Relaxed structures from a DFT study of a Ga vacancy near the interface of Si3N4 on the polar faces of Al0.25Ga0.75N

They can include metastable forms and reference structures, such as a clean host or a free molecule. Learned potentials proposed many of the starting structures, and made any amorphous part.

A periodic cell (Al20Ga54H21N146Si50, charge +1), relaxed in r2SCAN:
291
Lattice="11.4786 0 0 -0.4415 11.4701 0 -0.3003 -0.2072 23.7841" pbc="T T T"
H 7.318 10.296 0.022
N 10.197 1.196 0.484
N 0.04 6.624 0.55
N 9.175 4.404 0.684
N 6.994 1.974 0.796
N 3.83 2.711 0.837
N 0.75 3.521 0.84
N 6.091 5.022 0.773
N 10.563 9.67 0.835
N 4.304 11.072 0.773
N 8.307 7.36 0.928
N 5.244 8.033 0.915
N 2.123 8.889 0.852
N 1.634 0.405 0.975
N 3.1 5.797 0.97
N 7.476 10.413 1.013
Ga 8.748 2.493 1.232
Al 0.403 1.678 1.348
Ga 10.142 7.845 1.334
Al 9.255 10.962 1.317
Ga 6.538 0.265 1.407
Ga 3.365 0.887 1.425
Ga 5.687 3.183 1.388
Ga 10.95 4.868 1.401
Ga 7.837 5.56 1.447
Ga 1.785 7.038 1.375
Al 0.837 10.173 1.424
Ga 2.574 4.086 1.459
Al 4.766 6.259 1.454
Ga 6.989 8.622 1.536
Ga 3.903 9.323 1.489
N 0.358 1.749 3.275
N 8.793 2.507 3.258
N 10.965 4.835 3.323
N 10.102 7.824 3.309
N 0.854 10.054 3.349
N 9.232 10.917 3.251
N 6.529 0.188 3.366
N 3.494 0.939 3.379
N 5.662 3.307 3.355
N 2.574 4.042 3.417
N 7.829 5.531 3.378
N 4.826 6.314 3.384
N 1.73 7.095 3.385
N 3.897 9.303 3.425
N 6.951 8.596 3.451
Ga 1.686 0.436 3.892
Ga 10.098 1.233 3.928
Ga 6.999 1.998 3.911
Al 3.04 5.815 3.924
Ga 10.541 9.62 3.944
Ga 3.905 2.737 3.975
Ga 0.801 3.509 3.969
Ga 9.207 4.275 3.96
Al 6.09 5.038 3.97
Ga -0.033 6.592 4.002
Ga 8.33 7.325 3.972
Al 5.222 8.064 4.01
Al 2.141 8.83 3.997
Ga 7.45 10.415 3.958
Ga 4.345 11.129 4.021
N 1.695 0.44 5.882
N 10.1 1.21 5.889
N 6.993 1.935 5.893
N 3.899 2.724 5.923
N 0.772 3.526 5.938
N 9.263 4.29 5.929
N 6.113 5.019 5.86
N 2.991 5.83 5.867
N 8.332 7.335 5.92
N 5.207 8.112 5.897
N 2.171 8.818 5.913
N 10.525 9.6 5.943
N 7.416 10.427 5.925
N -0.033 6.537 5.973
N 4.37 11.11 5.979
Al 6.545 0.195 6.517
Ga 0.389 1.714 6.546
Ga 8.76 2.482 6.497
Ga 5.672 3.232 6.517
Ga 2.578 4.023 6.505
Ga 7.87 5.543 6.506
Ga 4.781 6.299 6.497
Al 1.71 7.068 6.529
Ga 6.99 8.613 6.521
Al 3.907 9.347 6.51
Ga 0.855 10.126 6.495
Ga 9.19 10.914 6.5
Ga 3.456 0.941 6.552
Al 10.996 4.788 6.561
Ga 10.086 7.79 6.559
N 6.544 0.195 8.426
N 8.766 2.475 8.442
N 7.827 5.536 8.447
N 1.699 7.068 8.449
N 3.934 9.311 8.399
N 3.414 0.96 8.525
N 0.423 1.66 8.522
N 5.635 3.25 8.479
N 2.63 3.966 8.465
N 11.022 4.795 8.483
N 4.844 6.293 8.454
N 6.964 8.598 8.481
N 0.839 10.15 8.514
N 9.206 10.901 8.494
N 10.049 7.812 8.594
Ga 10.536 9.617 8.834
Ga 9.205 4.285 8.994
Al 6.106 4.994 9.032
Ga 3.057 5.765 9.05
Al 5.222 8.066 9.013
Ga 10.097 1.228 9.108
Ga 6.987 1.977 9.08
Al 3.91 2.716 9.094
Ga 0.876 3.468 9.113
Ga 2.182 8.845 9.099
Ga 7.418 10.395 9.086
Ga 4.32 11.115 9.057
Al 1.713 0.414 9.175
Ga -0.039 6.589 9.216
Ga 8.237 7.303 9.237
N 9.204 4.33 10.911
N 6.171 4.965 10.924
N 5.236 8.066 10.897
N 10.068 1.325 11.046
N 7.054 1.961 11.05
N 3.926 2.72 10.993
N 3.084 5.766 10.979
N 2.249 8.819 11.044
N 7.456 10.392 11.043
N 4.287 11.038 10.998
N 1.672 0.361 11.094
N 0.887 3.395 11.107
N 0.118 6.548 11.21
Ga 11.013 4.693 11.463
Ga 7.893 5.698 11.462
Ga 4.859 6.241 11.545
Ga 7.03 8.549 11.501
Ga 6.464 0.162 11.6
Al 8.77 2.607 11.564
Ga 5.684 3.205 11.635
Al 1.904 7.053 11.563
Al 3.989 9.267 11.607
Ga 3.476 0.937 11.708
Al 0.371 1.64 11.663
Ga 2.648 4.018 11.781
N 10.532 9.817 11.931
Ga 9.03 11.166 11.87
Ga 1.071 10.07 11.995
N 9.713 9.052 12.579
Si -0.091 6.836 13.068
H 0.215 1.464 13.234
N 9.969 7.951 13.211
H 3.621 1.081 13.278
N 10.789 5.208 13.337
N 6.101 0.073 13.432
N 8.922 2.992 13.361
N 8.163 5.854 13.373
N 5.046 6.109 13.442
N 1.531 7.184 13.382
N 6.979 8.281 13.381
N 4.083 8.707 13.546
N 2.962 4.302 13.641
N 5.573 3.158 13.717
N 9.004 0.086 13.828
H 6.547 3.405 13.932
Si 9.175 4.614 13.882
H 0 4.69 13.931
N 1.613 9.823 13.87
Si 8.36 7.444 13.982
Si 5.491 7.628 14.028
H 4.287 9.632 13.961
H 0.429 2.72 14.25
Si 4.558 4.671 14.216
Si 2.406 8.33 14.326
H 9.319 11.064 14.366
Si 5.605 1.392 14.482
Si 6.951 11.256 14.514
Si 8.826 1.804 14.587
N 0.535 3.473 14.939
Si 2.166 3.946 15.111
Si 0.906 10.623 15.138
N 7.253 1.451 15.175
N 1.522 0.832 15.371
N 9.2 4.381 15.544
N 10.669 10.673 15.516
N 8.501 7.925 15.639
N 10.106 1.894 15.75
N 3.365 2.769 15.694
N 5.713 7.686 15.732
N 4.654 0.493 15.77
N -0.387 6.845 15.837
N 6.591 10.209 15.776
N 4.711 4.859 15.94
Si 10.621 3.523 16.005
N 2.826 8.048 15.994
Si -0.11 0.837 16.133
Si 3.015 1.212 16.144
H 9.086 5.186 16.15
N 1.954 5.287 16.231
Si 7.059 8.624 16.282
Si 9.859 7.581 16.701
Si 4.39 7.941 16.743
Si 4.532 3.371 16.844
N 1.281 10.037 16.76
Si 5.262 10.884 16.784
H 6.428 2.105 16.942
Si 0.477 5.865 16.921
Si 3.43 5.418 17.053
Si -0.382 10.213 17.15
N 11.065 4.242 17.449
N 4.243 9.588 17.37
Si 2.505 9.169 17.456
N 5.686 2.39 17.587
H 6.784 6.067 17.702
N -0.16 0.339 17.846
N 2.587 1.381 17.787
N 10.269 8.944 17.784
N 9.366 6.471 17.925
N 4.066 6.719 17.945
N 6.845 0.139 18.027
N 7.089 8.787 17.992
N 3.484 4.028 18.052
H 2.041 0.636 18.194
N 0.604 6.774 18.445
H 8.725 2.162 18.531
Si 7.917 6.01 18.642
Si 7.373 10.38 18.732
Si 2.662 2.758 18.797
Si 10.059 3.91 18.879
Si 5.907 1.295 19.013
N 9.637 2.228 18.976
N 8.342 4.444 19.183
Si 10.555 6.531 19.195
N 2.118 8.863 19.189
Si 10.352 0.706 19.27
N 8.971 10.695 19.362
Si 10.102 9.307 19.485
Si 6.501 8.139 19.564
Si 4.268 6.294 19.676
N 4.973 -0.048 19.807
N 1.288 3.043 19.824
Si 1.593 7.283 19.793
N 10.913 4.998 19.923
N 3.804 2.321 19.983
N 5.418 4.92 20.027
N 2.562 5.88 20.129
N 7.49 6.876 20.103
N 4.891 7.942 20.116
N 6.395 2.492 20.234
N 9.897 7.783 20.168
N 6.637 9.768 20.164
Si 7.107 4.062 20.289
N 2.137 0.333 20.361
N -0.031 9.903 20.435
Si 1.712 10.076 20.428
Si 1.106 4.674 20.456
Si 3.768 0.756 20.65
Si 4.89 3.386 20.616
Si 4.777 9.745 20.651
Si 1.122 1.61 20.905
N 10.983 0.949 20.994
H -0.393 10.713 20.954
Si 8.692 7.388 21.317
N 0.702 7.388 21.431
H 0.151 8.245 21.382
N 3.133 9.887 21.527
Si 7.257 10.104 21.766
N 8.363 0.293 22.015
N 7.346 4.331 22.036
N 0.767 4.838 22.179
N 9.541 6.042 22.225
N 8.202 8.758 22.181
H 7.557 0.843 22.335
N 4.067 0.948 22.333
N 4.506 3.655 22.277
N 5.529 10.156 22.257
Si 9.804 1.264 22.362
N 1.662 2.3 22.4
N 10.105 3.042 22.387
H 5.471 6.153 22.41
Si -0.168 6.252 22.496
Si 8.956 4.414 22.686
Si 5.765 4.758 22.797
Si 4.045 10.83 22.801
Si 3.418 2.419 22.895
Si 0.368 3.359 22.894
H 1.889 8.663 23.613
H 10.211 9.44 23.593
H 7.957 7.304 23.698
H 4.973 7.88 23.678

A periodic cell (Al20Ga54H21N146Si50, charge +1), relaxed in r2SCAN:
291
Lattice="11.4786 0 0 -0.4415 11.4701 0 -0.3003 -0.2072 23.7841" pbc="T T T"
H 7.327 10.276 0.026
N 10.204 1.193 0.48
N 0.049 6.625 0.537
N 9.178 4.404 0.681
N 7.001 1.967 0.797
N 3.841 2.705 0.841
N 0.759 3.517 0.839
N 6.101 5.017 0.778
N 10.575 9.67 0.835
N 4.312 11.068 0.778
N 8.316 7.36 0.93
N 5.259 8.031 0.933
N 2.139 8.886 0.854
N 1.647 0.402 0.958
N 3.115 5.793 0.96
N 7.486 10.405 1.015
Ga 8.754 2.488 1.248
Ga 10.153 7.845 1.341
Al 9.264 10.956 1.329
Ga 6.55 0.257 1.424
Ga 3.372 0.882 1.443
Al 0.416 1.668 1.354
Ga 5.699 3.177 1.405
Ga 10.957 4.863 1.401
Ga 1.801 7.035 1.378
Al 0.852 10.173 1.429
Ga 2.589 4.085 1.465
Ga 7.846 5.562 1.459
Al 4.777 6.257 1.468
Ga 3.915 9.319 1.509
Ga 7.003 8.618 1.564
N 0.371 1.729 3.278
N 8.807 2.493 3.265
N 10.978 4.821 3.318
N 10.121 7.817 3.306
N 0.875 10.049 3.344
N 9.245 10.91 3.253
N 6.545 0.179 3.381
N 3.506 0.931 3.394
N 5.679 3.301 3.37
N 2.592 4.033 3.415
N 7.844 5.529 3.386
N 4.843 6.307 3.395
N 1.752 7.088 3.383
N 3.913 9.296 3.441
N 6.971 8.589 3.475
Ga 1.699 0.419 3.927
Ga 7.013 1.989 3.935
Al 3.058 5.805 3.935
Ga 10.113 1.215 3.953
Ga 3.92 2.729 3.994
Ga 0.82 3.491 3.966
Ga 9.217 4.263 3.965
Al 6.11 5.034 3.991
Ga -0.014 6.582 3.997
Ga 8.358 7.321 4
Al 5.239 8.057 4.034
Al 2.152 8.827 4.016
Ga 10.562 9.617 3.952
Ga 7.473 10.41 3.99
Ga 4.36 11.121 4.043
N 1.708 0.414 5.91
N 10.113 1.181 5.914
N 7.006 1.926 5.915
N 3.919 2.714 5.942
N 0.798 3.499 5.924
N 9.269 4.269 5.925
N 6.142 5.017 5.885
N 3.021 5.811 5.87
N 8.377 7.334 5.949
N 5.226 8.103 5.923
N 2.179 8.809 5.931
N 10.551 9.595 5.918
N -0.003 6.51 5.951
N 7.442 10.421 5.955
N 4.384 11.097 6.001
Al 6.562 0.184 6.542
Ga 8.781 2.461 6.521
Ga 5.692 3.23 6.543
Ga 2.591 4.01 6.523
Al 11.012 4.758 6.524
Ga 7.905 5.542 6.53
Ga 4.8 6.289 6.524
Al 1.733 7.046 6.519
Ga 7.016 8.607 6.541
Al 3.914 9.333 6.535
Ga 3.465 0.928 6.572
Ga 0.401 1.696 6.563
Ga 10.165 7.807 6.577
Ga 0.839 10.102 6.572
Ga 9.235 10.868 6.572
N 6.543 0.189 8.45
N 11.029 4.71 8.412
N 1.74 7.027 8.426
N 3.941 9.289 8.43
N 3.419 0.956 8.545
N 0.43 1.637 8.537
N 8.78 2.455 8.472
N 5.657 3.267 8.509
N 2.639 3.956 8.487
N 7.879 5.565 8.492
N 4.864 6.285 8.486
N 10.209 7.792 8.548
N 7.007 8.581 8.513
N 9.242 10.838 8.542
N 0.83 10.122 8.566
Ga 9.235 4.269 9.014
Al 5.255 8.057 9.033
Ga 10.107 1.176 9.126
Ga 6.997 1.975 9.1
Al 3.923 2.712 9.109
Ga 0.877 3.44 9.13
Al 6.151 5.018 9.06
Ga 3.069 5.756 9.078
Ga 8.424 7.364 9.095
Ga 2.163 8.805 9.099
Ga 7.436 10.398 9.106
Ga 4.314 11.102 9.072
Al 1.71 0.386 9.183
Ga 0.03 6.456 9.196
Ga 10.551 9.566 9.25
N 9.27 4.346 10.938
N 5.239 8.074 10.919
N 3.933 2.718 11.011
N 6.214 5.031 10.957
N 3.032 5.783 11.027
N 4.238 11.021 11.017
N 1.618 0.343 11.11
N 10.068 1.244 11.075
N 7.061 1.997 11.07
N 0.85 3.436 11.133
N 8.573 7.592 11.094
N 2.15 8.735 11.07
N 7.381 10.46 11.063
Ga 11.09 4.973 11.366
N 10.353 9.49 11.358
Ga 6.423 0.206 11.601
Al 8.822 2.593 11.565
Ga 5.698 3.237 11.637
Ga 7.97 5.665 11.568
Ga 4.839 6.26 11.56
Ga 6.975 8.673 11.583
Al 3.917 9.241 11.588
Ga 3.433 0.914 11.726
Al 0.343 1.664 11.676
Al 1.763 6.991 11.65
N 9.963 8.037 11.748
Ga 2.63 3.998 11.776
Ga 9.056 11.014 11.837
Ga 0.892 10.003 11.916
N 9.882 7.971 13.228
H 3.579 1.09 13.292
H 0.217 1.488 13.252
N 10.78 5.309 13.315
N 6.065 0.081 13.434
N 8.945 2.989 13.363
N 6.899 8.339 13.441
N 8.08 5.837 13.474
N 5.002 6.131 13.456
N 1.355 7.179 13.463
N 4.012 8.71 13.539
N 2.951 4.307 13.636
N 5.567 3.176 13.733
H 0 4.67 13.747
N 8.994 0.036 13.82
N 1.51 9.822 13.82
Si 9.16 4.62 13.871
Si 8.314 7.495 13.933
H 4.213 9.649 13.927
H 6.538 3.43 13.956
Si -0.265 6.926 13.979
Si 5.436 7.647 14.046
H 0.415 2.711 14.218
Si 4.543 4.68 14.214
Si 2.35 8.36 14.304
H 9.293 11.018 14.385
Si 5.602 1.404 14.48
Si 6.928 11.244 14.495
Si 8.828 1.778 14.562
N 0.522 3.468 14.909
Si 2.151 3.934 15.085
Si 0.866 10.641 15.107
N 7.256 1.445 15.158
N 1.506 0.842 15.37
N 9.223 4.395 15.534
N 10.642 10.691 15.521
N 8.467 7.949 15.625
N 3.341 2.775 15.695
N -0.43 6.889 15.745
N 5.669 7.689 15.747
N 4.639 0.509 15.772
N 10.091 1.892 15.751
N 6.553 10.22 15.775
N 4.685 4.868 15.942
Si 10.618 3.514 15.971
N 2.781 8.069 15.979
Si -0.12 0.85 16.133
Si 3.001 1.215 16.139
H 9.051 5.177 16.151
N 1.926 5.302 16.196
Si 7.017 8.638 16.265
Si 9.778 7.647 16.698
Si 4.345 7.955 16.739
N 1.257 10.049 16.735
Si 4.509 3.379 16.838
Si 5.239 10.898 16.78
H 6.413 2.124 16.938
Si 0.471 5.818 16.929
Si 3.405 5.424 17.04
Si -0.392 10.239 17.144
N 11.064 4.265 17.412
Si 2.478 9.192 17.443
N 4.212 9.602 17.365
N 5.669 2.406 17.582
H 6.79 6.071 17.657
N 2.577 1.38 17.785
N 10.264 8.955 17.766
N -0.161 0.353 17.851
N 9.377 6.472 17.873
N 4.018 6.731 17.936
N 6.829 0.151 18.021
N 3.449 4.036 18.041
N 7.08 8.796 17.979
H 2.035 0.635 18.197
N 0.581 6.8 18.372
H 8.725 2.176 18.529
Si 7.913 6.019 18.607
Si 7.356 10.391 18.721
Si 2.651 2.757 18.795
Si 10.056 3.921 18.868
Si 5.894 1.307 19.008
N 9.644 2.243 18.958
N 8.345 4.46 19.162
Si 10.549 6.545 19.168
N 2.087 8.872 19.173
Si 10.349 0.717 19.273
N 8.962 10.705 19.345
Si 6.49 8.146 19.55
Si 10.087 9.322 19.481
Si 4.252 6.3 19.661
N 4.965 -0.041 19.803
N 1.274 3.044 19.818
Si 1.577 7.29 19.761
N 10.924 5.017 19.886
N 3.801 2.325 19.976
N 5.402 4.927 20.007
N 2.533 5.882 20.098
N 7.489 6.879 20.067
N 9.88 7.786 20.133
N 4.881 7.944 20.101
N 6.394 2.508 20.22
N 6.629 9.772 20.155
Si 7.103 4.08 20.278
N 2.13 0.337 20.359
N -0.047 9.908 20.432
Si 1.702 10.081 20.429
Si 1.105 4.676 20.453
Si 4.886 3.393 20.612
Si 4.769 9.752 20.647
Si 3.762 0.759 20.651
Si 1.116 1.613 20.908
H -0.407 10.722 20.949
N 10.975 0.951 20.991
Si 8.686 7.382 21.302
N 0.683 7.382 21.387
H 0.136 8.243 21.351
N 3.126 9.889 21.519
Si 7.25 10.104 21.761
N 8.36 0.291 22.016
N 7.346 4.342 22.024
N 0.758 4.838 22.167
N 9.541 6.041 22.204
N 8.198 8.754 22.156
N 5.522 10.152 22.25
N 4.067 0.946 22.33
N 4.508 3.655 22.273
H 7.558 0.832 22.364
Si 9.801 1.261 22.376
N 1.666 2.306 22.394
N 10.106 3.042 22.381
H 5.466 6.147 22.41
Si -0.171 6.253 22.49
Si 8.955 4.413 22.686
Si 5.766 4.755 22.807
Si 4.044 10.829 22.808
Si 3.424 2.417 22.902
Si 0.37 3.359 22.897
H 1.913 8.666 23.616
H 10.228 9.444 23.594
H 7.957 7.302 23.702
H 4.992 7.88 23.695

A periodic cell (Al20Ga54H21N146Si50, charge +2, net moment 1 μB), relaxed in r2SCAN:
291
Lattice="11.4786 0 0 -0.4415 11.4701 0 -0.3003 -0.2072 23.7841" pbc="T T T"
H 7.277 10.311 0.023
N 10.192 1.197 0.478
N 0.036 6.627 0.544
N 9.171 4.405 0.682
N 6.985 1.975 0.792
N 3.829 2.711 0.838
N 0.746 3.519 0.84
N 6.086 5.023 0.775
N 2.119 8.892 0.85
N 10.555 9.674 0.831
N 4.301 11.075 0.776
N 8.299 7.363 0.924
N 5.237 8.035 0.912
N 1.63 0.408 0.962
N 3.096 5.798 0.963
N 7.465 10.416 1.01
Ga 8.738 2.493 1.234
Al 0.398 1.675 1.349
Ga 10.134 7.849 1.332
Al 9.244 10.962 1.316
Ga 6.531 0.271 1.42
Ga 3.358 0.888 1.431
Ga 5.683 3.184 1.397
Ga 10.946 4.865 1.4
Ga 7.83 5.563 1.446
Ga 1.784 7.041 1.372
Al 0.83 10.179 1.417
Ga 2.573 4.087 1.457
Al 4.76 6.263 1.454
Ga 6.98 8.625 1.537
Ga 3.898 9.325 1.49
N 9.219 10.919 3.249
N 0.346 1.743 3.271
N 8.781 2.503 3.255
N 10.955 4.831 3.319
N 10.091 7.827 3.305
N 0.844 10.061 3.34
N 6.519 0.192 3.375
N 3.483 0.941 3.385
N 5.654 3.307 3.362
N 2.567 4.039 3.408
N 7.816 5.531 3.373
N 4.818 6.316 3.382
N 1.723 7.097 3.379
N 3.89 9.307 3.423
N 6.938 8.598 3.452
Ga 1.675 0.437 3.9
Ga 10.088 1.233 3.932
Ga 6.989 1.999 3.923
Al 3.034 5.812 3.913
Ga 10.533 9.627 3.935
Ga 3.895 2.739 3.983
Ga 0.797 3.502 3.959
Ga 9.19 4.271 3.95
Al 6.079 5.04 3.974
Ga -0.042 6.591 3.986
Ga 8.314 7.324 3.965
Al 5.208 8.065 4.014
Al 2.132 8.839 3.984
Ga 7.439 10.416 3.961
Ga 4.334 11.131 4.028
N 2.985 5.822 5.849
N 1.682 0.443 5.892
N 10.086 1.211 5.896
N 6.979 1.935 5.907
N 3.884 2.73 5.934
N 0.767 3.515 5.922
N 9.236 4.28 5.913
N 6.097 5.021 5.868
N 8.309 7.331 5.913
N 5.186 8.111 5.907
N 2.16 8.831 5.894
N 10.517 9.609 5.935
N 7.402 10.427 5.931
N -0.046 6.532 5.957
N 4.356 11.112 5.99
Al 6.531 0.195 6.527
Ga 8.747 2.478 6.512
Ga 5.659 3.235 6.525
Ga 2.559 4.03 6.515
Al 10.973 4.764 6.511
Ga 7.857 5.538 6.504
Ga 4.76 6.295 6.506
Al 1.715 7.075 6.478
Ga 10.068 7.799 6.514
Ga 6.97 8.612 6.517
Al 3.886 9.35 6.518
Ga 0.848 10.128 6.498
Ga 9.177 10.914 6.502
Ga 3.444 0.947 6.557
Ga 0.373 1.715 6.556
N 6.528 0.192 8.441
N 10.987 4.747 8.41
N 1.716 7.085 8.374
N 3.902 9.315 8.416
N 3.402 0.974 8.532
N 0.4 1.662 8.541
N 8.754 2.467 8.468
N 5.62 3.254 8.492
N 2.598 3.984 8.487
N 7.812 5.53 8.455
N 4.811 6.289 8.471
N 10.031 7.813 8.541
N 6.938 8.594 8.484
N 0.831 10.156 8.53
N 9.191 10.889 8.5
Ga 10.531 9.61 8.82
Ga 9.196 4.281 9.007
Al 6.084 5 9.04
Ga -0.038 6.551 8.989
Al 5.19 8.063 9.008
Ga 10.08 1.207 9.136
Ga 6.969 1.976 9.091
Al 3.888 2.735 9.097
Ga 0.839 3.478 9.128
Ga 3.01 5.79 9.084
Ga 2.15 8.828 9.123
Ga 7.405 10.39 9.088
Ga 4.298 11.119 9.062
Al 1.703 0.432 9.177
Ga 8.23 7.303 9.193
N 9.194 4.339 10.939
N 6.137 4.989 10.939
N 0.207 6.429 10.875
N 5.188 8.062 10.895
N 3.906 2.76 10.999
N 2.973 5.829 11.038
N 4.26 11.042 11.011
N 1.684 0.435 11.104
N 10.044 1.251 11.09
N 7.039 1.961 11.067
N 0.824 3.436 11.142
N 2.185 8.819 11.099
N 7.428 10.361 11.053
Ga 10.98 4.793 11.523
Ga 7.871 5.711 11.47
Ga 6.983 8.513 11.455
Ga 6.447 0.152 11.604
Al 8.769 2.591 11.576
Ga 5.674 3.22 11.635
Ga 4.791 6.251 11.552
Al 3.948 9.266 11.605
Ga 3.486 0.98 11.712
Al 0.339 1.665 11.681
Al 1.732 7.094 11.721
Ga 2.607 4.042 11.788
Ga 8.998 11.074 11.934
N 10.516 9.776 11.959
Ga 1.083 10.165 11.978
N 10.802 8.671 12.559
H 3.699 1.134 13.293
H 0.209 1.471 13.256
N 6.087 0.06 13.438
N 8.924 3.013 13.375
N 10.843 5.235 13.43
N 8.233 5.93 13.374
N 5.054 6.12 13.446
N 10.112 7.947 13.39
N 6.981 8.333 13.365
N 1.49 7.148 13.587
N 4.096 8.713 13.552
N 5.567 3.169 13.715
N 2.958 4.306 13.654
N 8.991 0.072 13.862
H 6.542 3.401 13.936
H 0.014 4.546 13.877
Si 9.183 4.637 13.895
Si 8.381 7.544 13.945
H 4.313 9.65 13.936
N 1.659 9.861 13.868
Si 5.505 7.638 14.028
Si -0.081 6.792 14.128
Si 4.561 4.678 14.213
H 0.451 2.665 14.29
Si 2.45 8.371 14.356
H 9.306 11.062 14.409
Si 5.567 1.39 14.464
Si 6.931 11.266 14.527
Si 8.807 1.81 14.594
N 0.55 3.428 14.974
Si 2.183 3.918 15.12
Si 0.933 10.639 15.137
N 7.229 1.464 15.165
N 1.527 0.844 15.381
N 10.692 10.664 15.519
N 9.21 4.389 15.559
N 8.52 7.96 15.633
N 3.383 2.76 15.701
N 5.73 7.691 15.734
N 4.65 0.483 15.781
N 10.091 1.88 15.762
N -0.375 6.82 15.837
N 6.589 10.219 15.789
N 4.713 4.862 15.94
Si 10.615 3.498 16.01
N 2.843 8.058 16.024
Si -0.107 0.834 16.133
Si 3.023 1.207 16.159
H 9.049 5.158 16.199
N 1.951 5.277 16.238
Si 7.062 8.642 16.287
Si 9.821 7.626 16.734
Si 4.545 3.372 16.848
Si 4.412 7.946 16.76
N 1.307 10.045 16.763
Si 5.267 10.894 16.8
H 6.432 2.101 16.938
Si 0.507 5.766 17.012
Si 3.447 5.422 17.054
Si -0.35 10.226 17.156
N 4.267 9.59 17.396
N 11.065 4.239 17.452
Si 2.531 9.18 17.472
N 5.697 2.392 17.589
H 6.812 6.06 17.67
N -0.149 0.342 17.849
N 2.588 1.384 17.796
N 10.309 8.94 17.78
N 9.393 6.463 17.901
N 6.859 0.147 18.034
N 3.488 4.03 18.049
N 4.083 6.718 17.95
N 7.112 8.786 17.994
H 2.046 0.642 18.211
N 0.605 6.773 18.426
H 8.725 2.159 18.55
Si 7.927 6.009 18.63
Si 7.381 10.385 18.737
Si 2.673 2.76 18.803
Si 10.059 3.901 18.907
Si 5.916 1.301 19.021
N 9.647 2.224 18.973
N 8.357 4.45 19.183
Si 10.563 6.53 19.206
N 2.116 8.859 19.192
Si 10.364 0.704 19.279
N 8.987 10.689 19.352
Si 10.113 9.312 19.495
Si 6.508 8.141 19.568
Si 4.282 6.293 19.682
N 4.981 -0.047 19.808
N 1.295 3.044 19.825
Si 1.604 7.283 19.799
N 10.932 5 19.917
N 3.819 2.32 19.979
N 5.426 4.919 20.021
N 2.564 5.876 20.119
N 7.503 6.873 20.085
N 4.901 7.941 20.12
N 6.409 2.498 20.235
N 9.896 7.782 20.154
N 6.646 9.768 20.166
Si 7.112 4.072 20.294
N 2.144 0.333 20.36
N -0.024 9.902 20.442
Si 1.722 10.078 20.438
Si 1.124 4.669 20.472
Si 4.9 3.385 20.621
Si 3.777 0.757 20.652
Si 4.785 9.75 20.657
Si 1.128 1.608 20.91
N 10.989 0.946 20.994
H -0.385 10.714 20.96
Si 8.697 7.381 21.318
N 0.7 7.379 21.413
H 0.159 8.243 21.373
N 3.14 9.887 21.528
Si 7.263 10.103 21.771
N 8.367 0.292 22.007
N 7.348 4.341 22.035
N 0.77 4.837 22.183
N 9.547 6.038 22.212
N 8.21 8.755 22.171
H 7.559 0.841 22.326
N 4.073 0.95 22.331
N 4.507 3.658 22.275
N 5.534 10.157 22.258
Si 9.804 1.262 22.372
N 1.667 2.303 22.398
N 10.106 3.042 22.378
H 5.468 6.153 22.407
Si -0.166 6.25 22.501
Si 8.956 4.412 22.689
Si 5.763 4.761 22.804
Si 4.051 10.834 22.809
Si 3.423 2.419 22.9
Si 0.368 3.356 22.898
H 1.89 8.669 23.611
H 10.203 9.443 23.59
H 7.945 7.307 23.695
H 4.965 7.88 23.675
